Simulation summary

1. monoclinic ZrO2 (space group P21/c), interstitial H next to interstitial H, charge -1, spin 1/2, about C1 symmetry, nucleus: Zr with 7 O at 2.06 to 2.28 Å, 3.32 Å from the atom with the most spin: PBEsol on HSE06 geometries (remark: hardly checked against measurements for such a metal; this charge is never the stable one; much of the isotropic part may be the PAW potential's error; the isotropic part is numerically unsure by about 3 MHz; the orbital term is left out, and may be large; the isotropic part lacks core polarization) isotropic ⁹¹Zr hyperfine coupling a 6.82 MHz
2. HfZrO4 (space group Pc, no. 7), vacancy–vacancy defect pair (V(Hf)–V(O)), polar orthorhombic phase, Hf and Zr in alternate (001) planes, charge -3, spin 1/2, on the O site with 2 Hf and 1 Zr at a mean 2.11 Å, about C1 symmetry, nucleus: Zr with 7 O at 2.04 to 2.28 Å, 3.55 Å from the atom with the most spin: PBEsol on HSE06 geometries (remark: hardly checked against measurements for such a metal; much of the isotropic part may be the PAW potential's error; the isotropic part is numerically unsure by about 3 MHz; the orbital term is left out, and may be large; the isotropic part lacks core polarization) isotropic ⁹¹Zr hyperfine coupling a -16.5 MHz